DFT results

HSE06 on r²SCAN geometries predicts that the metal atom (of those within 4 Å) whose 1s level changes most at an O vacancy (charge +2) in a-InGaZnO4 cooled at a rate of 270 × 10¹² K/s (remark: such values missed their lab check; a learned potential made the glass; most sites include a lasting rearrangement of the glass) has an average magnitude of C_Q(⁶⁷Zn) over 11 such Zn sites of 41.8 MHz, a smallest absolute ⁶⁷Zn quadrupole coupling constant C_Q among 11 sites occupied by Zn of 15.4 MHz, a maximum magnitude of the ⁶⁷Zn quadrupolar coupling constant C_Q over 11 sites where that atom is Zn of 60.0 MHz, a ⁶⁷Zn C_Q magnitude std. dev. (1σ, 11 Zn sites) of 13.7 MHz, a size of the quadrupole coupling C_Q of ⁶⁷Zn (mean over the 5 sites where it's bonded to 3 O) of 53.3 MHz and a size of the quadrupole coupling C_Q of ⁶⁷Zn (mean over the 6 sites where it's bonded to 4 O) of 32.2 MHz.